- uncovered cubic TaN(100) in a distorted form, reaction [C2H5O]* + HfCl4 → Cl* + [C2H5O]HfCl3 at a full inhibitor layer of ethanol (bound by EtOH → C2H5O* + ½ H2; 7.8 per nm²), supercell area 1.54 nm², p_gas = 10 Pa: transition-state theory on rev-vdW-DF2//r2SCAN+rVV10 (remark: not checked against measurements; a structure isn't fully relaxed; from a constrained structure, not a true saddle; its electronic state is in doubt; the ideal slab's distortion is peculiar to this cell; with estimated vibrations) log10 k_fwd (k_fwd in s⁻¹, adsorbed reactant) at 250 °C -36.4
- a-HfO2 slab with 6.7 surface OH per nm², reaction Hf(NMe2)4 → HfC8H24N4(H)* (in which the surface's O-H bond parts, with what it took from the surface in brackets; Hf(NMe2)4 = tetrakis(dimethylamido)hafnium) at a full inhibitor layer of FC6H4NH2 (bound by FC6H4NH2 + OH* → C6H5NF* + H2O; 3.3 per nm²), supercell area 1.19 nm², p_gas = 10 Pa: transition-state theory on HSE06-D3(BJ)//r2SCAN+rVV10 (remark: not checked against measurements; one patch of a glass that a learned potential made; with estimated vibrations) log10 k_fwd (k_fwd in s⁻¹, adsorbed reactant) at 250 °C 5.3
- clean Mo(110), reaction [C5H14NSi]* + Ta(NtBu)(NMe2)3 → NMe2* + [C5H14NSi]Ta(NtBu)(NMe2)2* (Ta(NtBu)(NMe2)3 = (tert-butylimido)tris(dimethylamido)tantalum) at a full inhibitor layer of (dimethylamino)trimethylsilane (bound by SiMe3(NMe2) → SiC5H14N* + ½ H2; 2.0 per nm²), supercell area 1.54 nm², p_gas = 10 Pa: transition-state theory on optB88-vdW//r2SCAN+rVV10 (remark: not checked against measurements; an unconfirmed saddle; with estimated vibrations) log10 k_fwd (k_fwd in s⁻¹, adsorbed reactant) at 250 °C -11.2
- a-SiO2 slab with 4.1 surface OH per nm², reaction O-[C3H9Si]* + Ir(MeCp)(chd) → O-Ir(chd)* + [C3H9Si]MeCp (Ir(MeCp)(chd) = (1,3-cyclohexadiene)(methylcyclopentadienyl)iridium) at a full inhibitor layer of (dimethylamino)trimethylsilane (bound by SiMe3(NMe2) + H* → SiC3H9* + C2H7N; 2.8 per nm²), supercell area 1.45 nm², p_gas = 10 Pa: transition-state theory on ωB97M-V//r2SCAN+rVV10 (remark: not checked against measurements; from a constrained structure, not a true saddle; one patch of a glass that a learned potential made; the slab has a lower form; with estimated vibrations) log10 k_fwd (k_fwd in s⁻¹, adsorbed reactant) at 250 °C -30.1
- clean Ru(0001), reaction Ru(tmm)(CO)3 → Ru(tmm)(CO)2* + CO* (Ru(tmm)(CO)3 = tricarbonyl(trimethylenemethane)ruthenium) at a full inhibitor layer of butyltrihydroxysilane (bound by Si(nBu)(OH)3 → SiC4H11O3* + ½ H2; 5.1 per nm²), less one molecule per cell,, supercell area 1.57 nm², p_gas = 10 Pa: transition-state theory on optB88-vdW//r2SCAN+rVV10 (remark: not checked against measurements; from a constrained structure, not a true saddle; the reference layer relaxed to a lower form; the top may be a constrained point on the way into the layer; with estimated vibrations) log10 k_fwd (k_fwd in s⁻¹, adsorbed reactant) at 250 °C -1.4
- Cu2O(100) with 5.6 bridging OH per nm² (a model of copper's native oxide), carrying the product of O-H* + Mo(NtBu)2(NMe2)2 → O-Mo(NtBu)2(NMe2)* + HNMe2, reaction Mo(NtBu)2(NMe2)* + H2 → MoH(NtBu)(NHtBu)(NMe2)*, supercell area 1.43 nm², p_gas = 10 Pa: transition-state theory on rev-vdW-DF2//r2SCAN+rVV10 (remark: not checked against measurements; a higher saddle may lie on the way; with estimated vibrations) log10 k_fwd (k_fwd in s⁻¹, adsorbed reactant) at 250 °C 3.3
- (0001) surface of wurtzite CoO bearing 5.7 bridging OH groups per square nanometre, representing cobalt native oxide, reaction HfCl4 → HfCl3* + Cl* at a full inhibitor layer of butanethiol (bound by BuSH + OH* → C4H9S* + H2O; 5.7 per nm²), less one molecule per cell,, supercell area 1.40 nm², p_gas = 10 Pa: transition-state theory on optB88-vdW//r2SCAN+rVV10 (remark: not checked against measurements; from a constrained structure, not a true saddle; the top may be a constrained point on the way into the layer; the top of the way in, as none of the reaction's own was located; this method nearly closes the oxide's gap; with estimated vibrations) log10 k_fwd (k_fwd in s⁻¹, adsorbed reactant) at 250 °C 0.6
- clean Cu(111), reaction Ru(PhEt)(Et-chd) → Ru(PhEt)* + Et-chd* (Ru(PhEt)(Et-chd) = (1-ethyl-1,4-cyclohexadiene)(ethylbenzene)ruthenium) at a full inhibitor layer of acetic acid (bound by AcOH → C2H3O2* + ½ H2; 6.7 per nm²), supercell area 1.48 nm², p_gas = 10 Pa: transition-state theory on rev-vdW-DF2//r2SCAN+rVV10 (remark: not checked against measurements; a surface atom is drawn up, over an unknown barrier; from a constrained structure, not a true saddle; with estimated vibrations) log10 k_fwd (k_fwd in s⁻¹, adsorbed reactant) at 250 °C -10.1
- clean W(110), reaction Ta(NMe2)5 → Ta(NMe2)4* + NMe2* (Ta(NMe2)5 = pentakis(dimethylamido)tantalum) at a full inhibitor layer of aniline (bound by aniline → C6H6N* + ½ H2; 2.7 per nm²), supercell area 1.48 nm², p_gas = 10 Pa: transition-state theory on rev-vdW-DF2//r2SCAN+rVV10 (remark: not checked against measurements; with estimated vibrations) log10 k_fwd (k_fwd in s⁻¹, adsorbed reactant) at 250 °C -16.0
- amorphous Al2O3 with 7.2 OH per nm², reaction O-[C10H23Si]* + MoO2Cl2 → O-MoOCl2(O[C10H23Si])* at a full inhibitor layer of (dimethylamino)dimethyl(octyl)silane (bound by SiMe2(nOct)(NMe2) + H* → SiC10H23* + C2H7N; 2.7 per nm²), less one molecule per cell,, 1.11 nm² cell, gas at 10 Pa: transition-state theory on HSE06-D3(BJ)//r2SCAN+rVV10 (remark: not checked against measurements; one patch of a glass that a learned potential made; the slab has a lower form; with estimated vibrations) log10 k_fwd (k_fwd in s⁻¹, adsorbed reactant) at 400 °C 3.0
- clean TiN (100) facet, reaction [C5H7O2]* + Mo(CO)6 → [C5H7O2]Mo(CO)5* + CO at a full inhibitor layer of acetylacetone (enol) (bound by Hacac → C5H7O2* + ½ H2; 3.4 per nm²), less one molecule per cell,, supercell area 1.78 nm², p_gas = 10 Pa: transition-state theory on optB88-vdW//r2SCAN+rVV10 (remark: not checked against measurements; from a constrained structure, not a true saddle; with estimated vibrations) log10 k_fwd (k_fwd in s⁻¹, adsorbed reactant) at 250 °C -11.3
- β-Si3N4(0001) with 6.0 OH and 6.0 NH per nm², carrying the product of O-H* + RuCpEt(CO)2 → O-Ru(C5H5)(CO)2* + C2H6, reaction Ru(C5H5)(CO)2* + H2 → RuH(CO)2* + CpH, supercell area 1.50 nm², p_gas = 10 Pa: transition-state theory on ωB97M-V//r2SCAN+rVV10 (remark: not checked against measurements; a lower path may exist; the slab has a lower form; with estimated vibrations) log10 k_fwd (k_fwd in s⁻¹, adsorbed reactant) at 250 °C -9.6
- amorphous MoO3 with 4.1 OH/nm² (model of the native oxide on Mo), reaction [C6H5N]H* + Ru(EtCp)2 → [C6H5N]Ru(EtCp)* + EtCpH (Ru(EtCp)2 = bis(ethylcyclopentadienyl)ruthenium) at a full inhibitor layer of aniline (bound by aniline + OH* → C6H6N* + H2O; 2.7 per nm²), less one molecule per cell,, supercell area 1.46 nm², p_gas = 10 Pa: transition-state theory on HSE06-D3(BJ)//r2SCAN+rVV10 (remark: not checked against measurements; one patch of a glass that a learned potential made; with estimated vibrations) log10 k_fwd (k_fwd in s⁻¹, adsorbed reactant) at 250 °C -12.2
- clean TiC (100) facet, reaction Ru(EtCp)2 → C14H17Ru* + H* (by C-H scission; Ru(EtCp)2 = bis(ethylcyclopentadienyl)ruthenium), supercell area 1.21 nm², p_gas = 10 Pa: transition-state theory on optB88-vdW//r2SCAN+rVV10 (remark: r2SCAN+rVV10 missed its lab check on sticking probabilities; crowded by its periodic images; with estimated vibrations) log10 k_fwd (k_fwd in s⁻¹, adsorbed reactant) at 250 °C 3.8
- clean Co(0001), reaction HfCp2Me2 → Hf(C5H5)2Me* + Me* (HfCp2Me2 = bis(cyclopentadienyl)dimethylhafnium), supercell area 0.84 nm², p_gas = 10 Pa: transition-state theory on rev-vdW-DF2//r2SCAN+rVV10 (remark: this method missed its lab check on sticking probabilities; an approximate top, which may be no true saddle; crowded by its periodic images; with estimated vibrations) log10 k_fwd (k_fwd in s⁻¹, adsorbed reactant) at 250 °C 11.4
- dimerized Si(100)-(2×1) slab bearing one NH2 per dimer along one side of the row and one H per dimer along the other, reaction N-H* + MoCl5 → N-MoCl4* + HCl at a full inhibitor layer of butanethiol (bound by BuSH + NH2* → C4H9S* + NH3; 3.4 per nm²), less one molecule per cell,, supercell area 1.18 nm², p_gas = 10 Pa: transition-state theory on optB88-vdW//r2SCAN+rVV10 (remark: not checked against measurements; from a constrained structure, not a true saddle; the products lie above the transition state; with estimated vibrations) log10 k_fwd (k_fwd in s⁻¹, adsorbed reactant) at 400 °C 5.2
- amorphous Ta2O5 with 4.7 OH per nm² after the reaction O-H* + MoO2(acac)2 → O-MoO2(acac)* + Hacac, reaction MoO2(acac)* + H2 → MoHO(OH)(acac)*, supercell area 1.27 nm², p_gas = 10 Pa: transition-state theory on HSE06-D3(BJ)//r2SCAN+rVV10 (remark: not checked against measurements; one patch of a glass that a learned potential made; the precursor's own reaction is doubtful; the reference surface relaxed to a lower form; the slab has a lower form; with estimated vibrations) log10 k_fwd (k_fwd in s⁻¹, adsorbed reactant) at 250 °C -5.4
- Si0.5Ge0.5(100), with OH on each dimer's Si and H on its Ge, on alternate sides of the row, reaction O-H* + MoO2Cl2 → O-MoOCl2(OH)*, 1.22 nm² cell, gas at 10 Pa: transition-state theory on HSE06-D3(BJ)//r2SCAN+rVV10 (remark: r2SCAN+rVV10 missed its lab check on sticking probabilities; a lower, reacted state exists; its electronic state is in doubt; one random arrangement of the alloy; with estimated vibrations) log10 k_fwd (k_fwd in s⁻¹, adsorbed reactant) at 250 °C 2.3
- Ge(100)-(2×1), with one H on each dimer atom, reaction Ge-H* + SiHCl3 → Ge-SiHCl2* + HCl, 1.28 nm² cell, gas at 10 Pa: transition-state theory on optB88-vdW//r2SCAN+rVV10 (remark: r2SCAN+rVV10 missed its lab check on sticking probabilities; with estimated vibrations) log10 k_fwd (k_fwd in s⁻¹, adsorbed reactant) at 250 °C -2.0
- hydroxylated monoclinic ZrO2(-111), with 4.5 bridging OH per nm², carrying the product of Ru(dmbd)(CO)3 → Ru(dmbd)(CO)2* + CO, reaction Ru(dmbd)(CO)2* + H2 → Ru(dmbd)(CO)(H2)* + CO, supercell area 1.33 nm², p_gas = 10 Pa: transition-state theory on ωB97M-V//r2SCAN+rVV10 (remark: not checked against measurements) log10 k_fwd (k_fwd in s⁻¹, adsorbed reactant) at 250 °C -4.3